Calculated properties

r2SCAN gives PtNiSi in Pnma an average atomic basin volume of nickel from Bader analysis of 12.2 Å3, an average atomic basin volume of platinum from Bader analysis of 20.5 Å3 and an average atomic basin volume of silicon from Bader analysis of 8.9 Å3.
r2SCAN predicts that LaCu6Ga4 in P-6m2 has a 5d-projected local density of states at the Fermi level per eV per lanthanum atom of 0.88, a 4f-projected local density of states at the Fermi level per eV per lanthanum atom of 0.070, a 3d-projected local density of states at the Fermi level per eV per copper atom of 0.11, a 4s-projected local density of states at the Fermi level per eV per gallium atom of 0.041 and a 4p-projected local density of states at the Fermi level per eV per gallium atom of 0.39.
r2SCAN+rVV10 predicts that K2NaAs2 in C2/c has a formation energy from the elements of -0.50 eV per atom.
r2SCAN gives AlCa<sub>2</sub>Ge in Amm2 an interband contribution to ε<sub>2</sub> at 3 eV of 12 and an interband contribution to ε<sub>2</sub> at 5 eV of 6.1.
r2SCAN gives ordered Ca<sub>2</sub>Mg<sub>0.5</sub>Zn<sub>0.5</sub> in P4/mmm an average atomic basin volume of calcium from Bader analysis of 21.2 Å3, an average atomic basin volume of magnesium from Bader analysis of 62.0 Å3 and an average atomic basin volume of zinc from Bader analysis of 49.5 Å3.
r2SCAN predicts that Zr3TaFe4 in P4/mmm has an elastic tensor component C<sub>11</sub> of 288 GPa, an elastic tensor component C<sub>12</sub> of 85.0 GPa, an elastic tensor component C<sub>13</sub> of 87.7 GPa, an elastic tensor component C<sub>33</sub> of 272 GPa, an elastic tensor component C<sub>44</sub> of 43.3 GPa and an elastic tensor component C<sub>66</sub> of 47.1 GPa.
r2SCAN gives Co<sub>4</sub>Si<sub>5</sub> in P2<sub>1</sub>/m a bare conduction-electron plasma energy E<sub>p</sub> of 3.02 eV, a smallest principal value of unscreened ħω_p of 1.56 eV, a lowest plasmon energy of 21.18 eV, an opaque-surface solar absorptance α<sub>sol</sub> of 54 %, a luminous transmittance T<sub>lum</sub> for a 10 nm thin film of 25 % and a width of the hyperbolic region of 0.12 eV.
r2SCAN predicts that AlFe<sub>8</sub>TaZr<sub>2</sub> in R3m has a mean atomic volume of 13.9 Å^3/atom.